Simulation summary

monoclinic (P21/c) HfO2 with Lu on 6.25% of the cation sites and compensating vacancies on 1.56% of the O sites, clamped to the polar phase's (111) plane at +2% biaxial strain, in its own lowest orientation, one quasi-random Hf30Lu2O63 cell by r2SCAN+rVV10 -> effective number of nearest neighbors of Lu 6.3, d_mean(Lu), bond length 2.200 Å, effective number of nearest neighbors of Hf 6.6, d_mean(Hf), bond length 2.122 Å, effective number of nearest neighbors of O 3.4, d_mean(O), bond length 2.123 Å